Computed values

At the HSE06 hybrid DFT level, the (010) surface of Sr2IrGa2 (C2/m) (4.3 Å film) shows a workfunction of 2.06 eV. According to HISS, an O_i⁰ center in LiIrBi2O6 (R3) (30-site supercell) has a mean density of states in a window of roughly ±0.4 eV centred on E_F of 0.222 states/eV per atom. At the HSE06 hybrid DFT level, the (110) surface of FePd2Cu (P4/mmm) (5.8 Å film) (remark: doubtful: the cells may be in different spin or electronic states, so their differences needn't come from the stated change) shows a workfunction of 4.44 eV. According to HSE06 hybrid DFT, Ni4AuIn (F-43m) (remark: not the ground state; doubtful) has a mean density of states in a window of roughly ±0.4 eV centred on E_F of 0.635 states/eV per atom. At the r2SCAN meta-GGA level, the (100) surface of Zr4N5 (I4/m) (7.2 Å film) shows a mean density of states in a window of roughly ±0.2 eV centred on E_F of 0.175 states/eV per atom. According to HSE06 hybrid DFT, Ba2Pd4GaSb3 (P-4m2) has a mean density of states in a window of roughly ±0.4 eV centred on E_F of 0.445 states/eV per atom. According to SCAN+rVV10, a two-dimensional structure of HfSn3S5Se3 (Pm) (2L) (remark: doubtful) has a valence band maximum below the vacuum level of 6.30 eV. At the HSE06 hybrid DFT level, a V_Sn⁰ center in CsRbSn2O3 (R-3m) (28-site supercell) (remark: doubtful: the moment doesn't fit the electron count, so bands are partly filled on this k-mesh) shows a theoretical widest gap in the density of states around E_F of 1.861 eV, a theoretical energy of the lowest unoccupied state relative to the highest occupied state of 0.000 eV, a total spin magnetic moment of the cell of 1.75 μB and a maximum atom-resolved spin moment of 0.119 μB. At the r2SCAN meta-GGA level, a neutral B interstitial in Ta2CN (P-6m2) (32-atom cell, from the pure elements) shows an energy of formation of -1.79 eV. According to r2SCAN meta-GGA, TiW3 (Fm-3m) has a lattice parameter a of 6.320 angstrom, a mass density of 15.77 g/cm³, an average distance from each atom to its closest neighbor of 2.737 angstrom and a shortest interatomic distance d_min of 2.737 angstrom. According to r2SCAN meta-GGA, SnPb3 (I-42d) has a mean density of states in a window of roughly ±0.4 eV centred on E_F of 0.520 states/eV per atom. According to DFT (PBEsol), the (001) face of WPtAu (P4/nmm) (slab thickness = 12.3 Å) has a mean density of states in a window of roughly ±0.2 eV centred on E_F of 0.340 states/eV per atom. At the HSE06 hybrid DFT level, a Zr_Pt center in Pt2Al3 (P-3m1) (sublattice concentration 1/18) shows a mean density of states in a window of roughly ±0.4 eV centred on E_F of 0.203 states/eV per atom. According to r2SCAN+SOC, the (100) face of HfVGe (P4/nmm) (slab thickness = 7.3 Å) has a mean density of states in a window of roughly ±0.2 eV centred on E_F of 0.874 states/eV per atom. According to PBEsol+DMFT, the (11-20) surface of CoAl3 (P-3m1) (8.4 Å film) has a largest screened d-shell local moment in the paramagnetic phase of 0.698 μB, a largest equal-time local magnetic moment of any d shell of 1.432 μB and an effective mass enhancement of 1.778. According to DFT-LDA, ZnSe (C2) has a theoretical energy gap of 0.56 eV. Experiment gives ZnSe (zincblende, F-43m) a band gap of 2.7 eV (298 K). At the HISS level, IrCu3 (P6_3/mmc) shows a theoretical energy gap of 0.00 eV. At the r2SCAN meta-GGA level, the (100) face of LaRuIrGa2 (I-4m2) (slab thickness = 6.5 Å) shows a workfunction of 4.07 eV. According to optPBE-vdW, a neutral Cs vacancy in CsGaP (Immm) (30-atom cell, from the pure elements) (remark: doubtful: it includes the strain energy of another functional's geometry) has an energy of formation of 1.82 eV. At the r2SCAN+D3(BJ) level, a two-dimensional structure of ordered W0.6Mo0.4S2 (Cm) (2L) shows a theoretical energy gap of 1.34 eV. According to LDA+U, a Ta_Ni center in nickel(II) aluminate (NiAl2O4) (I4_1/amd) (sublattice concentration 1/4) has a mean density of states in a window of roughly ±0.4 eV centred on E_F of 0.188 states/eV per atom, a spin polarisation near the Fermi level of -57.68 %, a total spin magnetic moment of the cell of 3.001 μB and a maximum atom-resolved spin moment of 1.387 μB. At the DFT (PBEsol) level, NiAl6 (R-3) shows a mean density of states in a window of roughly ±0.4 eV centred on E_F of 0.393 states/eV per atom. At the DFT (PBEsol) level, SnSi4Ge4C (Cm) shows a transverse wave speed c_T in a polycrystalline solid of 3.437 km/s and a θ_D from elastic constants of 419.7 K. According to DFT (PBEsol), the (11-20) face of CoPd2Ni4 (R3m) (slab thickness = 5.1 Å) has a surface formation energy of 2.23 J/m^2. According to HSE03, a V_Ni⁰ center (6-fold site) in Ni5GaSe8 (I-4m2) (28-site supercell) has a mean density of states in a window of roughly ±0.4 eV centred on E_F of 0.502 states/eV per atom. At the r2SCAN meta-GGA level, inverse Heusler Mn2CoAl (F-43m) shows a theoretical energy gap of 0.00 eV. At the HISS level, the (110) face of triclinic cupric tungstate (slab thickness = 3.4 Å) (remark: not the ground state) shows a theoretical energy gap of 4.62 eV. As measured, bulk CuWO4 (P-1) has a band gap of 2.25 eV. At the PBEsol+DMFT level, MgCuO2 (P4/mmm) shows a largest screened d-shell local moment in the paramagnetic phase of 0.916 μB and a largest equal-time local magnetic moment of any d shell of 0.959 μB. According to rigid-ion Morse (force field), the (10-11) face of ilmenite-type zinc metagermanate (slab thickness = 16.5 Å) has a surface formation energy of 1.86 J/m^2. At the r2SCAN+rVV10 level, the (100) surface of In2MnTeO8 (Cmmm) (9.9 Å film) shows a net magnetic moment μ of 0.14 μB per atom. According to DFT (PBEsol), an Ag_Pt center in NbPtSi (Pnma) (sublattice concentration 1/8) has a mean density of states in a window of roughly ±0.4 eV centred on E_F of 0.553 states/eV per atom. According to r2SCAN meta-GGA, the (100) face of Cd3STe2 (Imm2) (slab thickness = 11.1 Å) has a surface formation energy of 0.29 J/m^2.